According to r²SCAN+U+rVV10, CuV2F12 (P-1) has a ⟨q_Bader⟩(Cu) of 1.51 e, a ⟨q_Bader⟩(V) of 2.65 e and a ⟨q_Bader⟩(F) of -0.57 e.
According to r2SCAN, In9Ag2Ba (P6/mmm) has a ⟨q_Bader⟩(Ba) of 1.27 e, a ⟨q_Bader⟩(Ag) of -0.52 e and a ⟨q_Bader⟩(In) of -0.03 e.
At the r2SCAN level, Bi2AgPd8 (Immm) shows a ⟨q_Bader⟩(Pd) of -0.18 e, a ⟨q_Bader⟩(Ag) of 0.12 e and a ⟨q_Bader⟩(Bi) of 0.65 e.
At the r2SCAN level, Mn2CeB6 (Immm) shows a ⟨q_Bader⟩(Ce) of 1.53 e, a ⟨q_Bader⟩(Mn) of 0.74 e and a ⟨q_Bader⟩(B) of -0.50 e.
At the r²SCAN+U level, CrNiAsO6 (P4_2nm) shows a ⟨q_Bader⟩(Ni) of 1.49 e, a ⟨q_Bader⟩(Cr) of 2.14 e, a ⟨q_Bader⟩(As) of 2.90 e and a ⟨q_Bader⟩(O) of -1.09 e.
According to r2SCAN, Au5Ba (P6/mmm) has a ⟨q_Bader⟩(Ba) of 1.42 e and a ⟨q_Bader⟩(Au) of -0.28 e.
At the r²SCAN+rVV10 level, Bi2Au2Ba (I4/mmm) shows a ⟨q_Bader⟩(Ba) of 1.38 e, a ⟨q_Bader⟩(Au) of -0.74 e and a ⟨q_Bader⟩(Bi) of 0.06 e.
At the r2SCAN level, Mn5B3 (I4/mcm) shows a ⟨q_Bader⟩(Mn) of 0.53 e and a ⟨q_Bader⟩(B) of -0.88 e.